Compound	System	Functional	Remark	Change in specific resistance relative to the clean grain boundary [fΩ m²]	Resistance–area product (RA) [fΩ m²]	Mean reflection coefficient for electrons [%]	Landauer conductance divided by cross-sectional area [×10¹⁵ S/m²]
Mo solute at the (10-12)[1-210] STGB in hcp Ru	occupying Ru lattice sites, 1.46 solutes per nm²	PBEsol + Landauer transport	the same calculation in r2SCAN missed its lab check on pure metals' clean boundaries; may not be converged	0.002	0.546	48.6	0.8908